Computed values

formula, space group, case, theory, remark, result
Ta5N6, P6_3/mcm, "Cd-on-Ta substitution, the lowest of the inequivalent sites", r²SCAN, not checked against measurements; the ideal crystal is unstable in this method, heat of solution of cadmium (references: bulk Cd and bulk Ta) 3.07 eV
NbAl3, I4/mmm, "B trapped at a vacancy of Nb, B next to 4 Al and 1 Nb, including the vacancy's formation, B taken from α-rhombohedral B, removed Nb referred to the pure element", PBEsol on rescaled r2SCAN geometries, not checked against measurements; a site further from the vacancy may bind it more, solution energy E_sol excluding zero-point energy 4.32 eV
excess Al atom in non-crystalline GeSe2, -, "charge +1, Fermi level at mid-gap, mean over cells' lowest sites", PBEsol on r2SCAN geometries, not checked against measurements; a learned potential made the glass; the guest binds to a flaw of the glass in some cells, dissolution energy relative to bulk Al -1.64 eV; solution energy relative to an isolated Al atom -5.45 eV
amorphous-phase La2Si2O7, -, "one Ne atom, at one cell's lowest site, centred 2.91 Å from the nearest atom of the undisturbed glass, closest contact Ne to O 2.92 Å", r2SCAN+rVV10, not checked against measurements; a learned potential made the glass; a structure isn't fully relaxed, "insertion energy (from the gas phase, negative when bound) -0.19 eV; ZPE correction to E_sol 0.02 eV"